At the DFT (PBEsol) level, RhCo11 in Pmm2 (+3% biaxial strain in the (100) plane) shows a density of states within about 0.4 eV of the Fermi energy of 1.087 states/eV per atom, a spin polarization near EF of -48.03 %, a max. atomic spin moment ms of 1.693 μ_B, an E_strained − E_unstrained of 24.71 meV per atom and a half-trace of the in-plane stress tensor (compression negative) of 12.21 GPa.

Experiment gives S (orthorhombic, Fddd) a density of 2.09 g/cm³ (293 K). At the r2SCAN meta-GGA level, S in C2/m shows a density of 2.706 g/cm^3, a mean NN distance of 2.252 Å, a b-axis lattice constant of 3.531 Å and a conventional unit cell angle β of 102.7 deg.

In experiments on ZrSSe (P-3m1), the band gap is 1.46 eV (single crystal, n-type, approximate). According to r2SCAN meta-GGA, ZrSSe in P3m1 has a calculated E_gap of 0.72 eV.

At the HSE06@PBE level, In₂GaAlS₆ (indium gallium aluminum sulfide) in R3 (R3-ordered, unlike-pair fraction 88%) shows a calculated E_gap of 1.76 eV.